| Compound | Symmetry | System | Method | Remark | Formation energy relative to the most stable Re site in the extreme Co-rich limit, where a native defect has zero formation energy [eV] | Formation energy relative to the most stable Re site in the extreme Si-rich limit, where a native defect has zero formation energy [eV] | Relative formation energy of Re (most stable site = 0) at chemical potentials midway between the two limits [eV] |
|---|---|---|---|---|---|---|---|
| CoSi₂ | Fm3̄m | interstitial rhenium (Reᵢ) | RPBE | not checked against measurements | 0.04 | 0.00 | 0.00 |